With r2SCAN+U, we obtain for NiGaTeO$_{6}$ (space group P$\bar{3}$1c, No. 163) an average Bader volume of Ni of 9.0 Å3, an average Bader volume of Ga of 6.9 Å3, an average Bader volume of Te of 8.5 Å3 and an average Bader volume of O of 11.9 Å3. With r2SCAN meta-GGA, we obtain for Sr2Au4ZnSn3 (space group P-4m2) a CIE 1976 lightness of 83, a redness (a*) of -8, a b* value of 9 and a metric chroma C*$_{ab}$ of 12. With r2SCAN meta-GGA, we obtain for LaCu$_{3}$Si$_{2}$ (space group C2/m, No. 12) a CIE 1976 lightness of 76, a redness (a*) of 1, a b* value of 0.00 and a metric chroma C*$_{ab}$ of 1. Calculations on Mg4AuZn3 (space group R-3m) with r2SCAN meta-GGA yield a CIE 1976 lightness of 95, a redness (a*) of -2, a b* value of 6 and a metric chroma C*$_{ab}$ of 6. Calculations on Fe$_{3}$Pd$_{5}$ (space group Cmmm, No. 65) with r2SCAN meta-GGA yield a C11 of 247 GPa, a C12 of 144 GPa, a C13 of 155 GPa, a C22 of 238 GPa, a C23 of 154 GPa and a C33 of 228 GPa. Calculations on Ta$_{5}$Mn (space group C2/m, No. 12) with r2SCAN meta-GGA yield a R(450 nm) of 55 %, a R(550 nm) of 56 %, a R(633 nm) of 57 % and a R(650 nm) of 57 %. Calculations on HgGeSb2 (space group I-42d) with r2SCAN+rVV10 yield a bulk modulus B$_{0}$ of 50 GPa. Calculations on TlPuS2 (space group P63/mmc) with r2SCAN+rVV10 shifted to the HSE06 gap yield a zero-frequency electronic refractive index of 2.53, an electronic contribution to the dielectric constant of 6.40, an index of refraction n for 589 nm light of 2.71, a long-wavelength refractive-index anisotropy of 0.148, a birefringence value (Δn) at λ = 589 nm of 0.264 and a direct absorption onset at α = 1 μm⁻¹ of 2.66 eV. With r2SCAN meta-GGA, we obtain for MgMo2O7 (space group P21/c) a modulus of rigidity (G) of 17.7 GPa, a Young's modulus of 44.9 GPa, a Poisson ratio of 0.27, a D$_{calc}$ of 3.44 g/cm^3, an incompressibility K of 25.1 GPa and a universal elastic anisotropy (A$_{U}$) of 3.3. With r2SCAN+rVV10, we obtain for AgAuC$_{4}$S$_{4}$O$_{12}$F$_{12}$ (space group C2/c, No. 15) an electron density-of-states effective mass of 19 mₑ, an effective density of states in the conduction band at 300 K of 2.1e+21 per cm³, an E$_{CB2}$ − E$_{CB1}$ of 0.00 eV, a m$_{h}$ of 9.7 mₑ, an in-plane hole mass of 6.5 mₑ and a hole DOS mass m$_{dh}$ of 7.7 mₑ. Calculations on LaRuGeF (space group P4/nmm, No. 129) with r2SCAN meta-GGA yield an unscreened Drude plasma energy of 2.24 eV, an unscreened plasma energy (minimum over polarisation directions) of 1.15 eV, an energy of the lowest plasmon mode of 3.31 eV, a width of the transparent region above the plasmon frequency of 0.00 eV, a percentage of solar radiation absorbed by an opaque slab of 58 % and a visible transmittance T$_{vis}$ at a film thickness of 10 nm of 38 %. With r2SCAN+U+rVV10, we obtain for PbMgCrCl$_{6}$ (space group Cc, No. 9) a chromium site moment of 3.45 μ_B. With r2SCAN meta-GGA, we obtain for lithium osmate (space group R$\bar{3}$c, No. 167) a magnetization M of 0.00 μB per atom. Calculations on C5H9Cl2N3 (space group P21/c) with r2SCAN+rVV10 shifted to the HSE06 gap yield a zero-frequency electronic refractive index of 1.77, an electronic contribution to the dielectric constant of 3.12, an index of refraction n for 589 nm light of 1.81, a long-wavelength refractive-index anisotropy of 0.248, a birefringence value (Δn) at λ = 589 nm of 0.288 and a V$_{d}$ of 23. Calculations on Ti$_{3}$MoC$_{4}$ (space group I4/mmm, No. 139) with r2SCAN meta-GGA yield a modulus of rigidity (G) of 216 GPa, a Young's modulus of 519 GPa, a Poisson ratio of 0.20, a D$_{calc}$ of 5.91 g/cm^3, an incompressibility K of 290 GPa and a universal elastic anisotropy (A$_{U}$) of 0.03. Calculations on C$_{10}$H$_{12}$N$_{2}$O$_{5}$S (space group P2$_{1}$, No. 4) with r2SCAN+rVV10 yield an E$_{form}$ of -0.40 eV/atom. With r2SCAN meta-GGA, we obtain for LiAcO(TeO3) (space group P21/m) a hole eff. mass (2° from [101]) of 0.57 mₑ, a hole eff. mass (12° from [10$\bar{1}$]) of 12 mₑ and a m*$_{h}$,b of 14 mₑ. With r2SCAN+U, we obtain for Mn$_{5}$(SO$_{3}$)$_{2}$(SO$_{4}$)(OH)$_{4}$·2H$_{2}$O (space group P2$_{1}$/m, No. 11) an electron m* at 3° relative to the a–b plane normal of 0.79 mₑ, an electron effective mass at 3° from the a axis of 0.89 mₑ and an effective electron mass in the b direction of 0.90 mₑ. With r2SCAN meta-GGA, we obtain for Mg3Co2Si (space group Fd-3m) a Co 3d PDOS per atom integrated over occupied states of 8.1, an occupied Co 3d band center relative to the Fermi level of -1.89 eV, a Si 3p PDOS per atom integrated over occupied states of 3.6 and an occupied Si 3p band center relative to the Fermi level of -4.08 eV. Calculations on Ti$_{4}$ZnGeC$_{2}$ (space group P$\bar{6}$m2, No. 187) with r2SCAN meta-GGA yield a spectral width of the indefinite-permittivity range of 0.00 eV and an interband ε$_{2}$ averaged over 800–2500 nm of 38. With r2SCAN+rVV10, we obtain for NiSbTe$_{3}$ (space group C2/m, No. 12) an Im ε$_{inter}$ at ħω = 0.5 eV of 57, an Im ε$_{inter}$ at ħω = 0.75 eV of 44, an Im ε$_{inter}$ at ħω = 1 eV of 37, an Im ε$_{inter}$ at ħω = 1.25 eV of 31, an Im ε$_{inter}$ at ħω = 1.5 eV of 31 and an Im ε$_{inter}$ at ħω = 2 eV of 24. Calculations on Li$_{2}$Ce$_{2}$Ge$_{3}$ (space group Cmcm, No. 63) with r2SCAN meta-GGA yield an E$_{form}$ of -0.75 eV/atom. Calculations on Ca$_{2}$Co$_{2}$SiC (space group Immm, No. 71) with r2SCAN meta-GGA yield a C11 of 210 GPa, a C12 of 87.0 GPa, a C13 of 39.2 GPa, a C22 of 319 GPa, a C23 of 19.5 GPa and a C33 of 139 GPa. Calculations on TlAc$_{4}$I$_{5}$ (space group C2/m, No. 12) with r2SCAN+rVV10 yield an E$_{form}$ of -1.32 eV/atom. With r2SCAN meta-GGA, we obtain for CaRuB$_{4}$ (space group Pbam, No. 55) a volume of 10.1 Å³ per atom. With r2SCAN meta-GGA, we obtain for Hf4Zr (space group R-3m) a N(E$_{F}$) with SOC of 1.42 per eV per atom and a cohesive energy per atom with spin-orbit coupling (SOC) of 5.85 eV/atom. Calculations on CaBi$_{2}$O(PO$_{4}$)$_{2}$ (space group Pnma, No. 62) with r2SCAN meta-GGA yield a mean Bader charge on calcium atoms of 1.69 e, a mean Bader charge on bismuth atoms of 2.05 e, a mean Bader charge on phosphorus atoms of 3.86 e and a mean Bader charge on oxygen atoms of -1.50 e. With r2SCAN meta-GGA, we obtain for Pb$_{8}$O$_{3}$(B$_{2}$O$_{5}$)(BO$_{3}$)$_{2}$ (space group Aea2, No. 41) a computed direct band gap of 3.00 eV and a computed energy gap including spin-orbit interaction of 2.83 eV. Calculations on barium hexafluoroantimonate (space group P$\bar{1}$, No. 2) with r2SCAN+rVV10 yield a principal EFG component V$_{zz}$ at the Ba site of -3.70 ×10²¹ V/m², an asymmetry parameter η of the Ba EFG tensor of 0.79, a Ba NQCC (absolute value) of 21.1 MHz, a max. NQR freq. (Ba) of 11.6 MHz, a principal EFG component V$_{zz}$ at the Sb site of 2.92 ×10²¹ V/m² and an asymmetry parameter η of the Sb EFG tensor of 0.87. With r2SCAN meta-GGA, we obtain for TmCoGa$_{5}$ (space group P4/mmm, No. 123) a real part ε$_{1}$ of the complex permittivity for 633 nm light of 7.7 and an imaginary part of the dielectric function at 633 nm of 23. With r2SCAN meta-GGA, we obtain for MgPtZn (space group Imma) a bulk modulus B$_{0}$ of 128 GPa. Calculations on FrRa$_{2}$Zn$_{2}$F$_{9}$ (space group R3m, No. 160) with r2SCAN meta-GGA yield an electron density-of-states effective mass of 0.42 mₑ, an effective density of states in the conduction band at 300 K of 6.8e+18 per cm³, an E$_{CB2}$ − E$_{CB1}$ of 2.29 eV, a m$_{h}$ of 10 mₑ, a hole DOS mass m$_{dh}$ of 27 mₑ and an effective valence band density of states (300 K) of 3.5e+21 per cm³.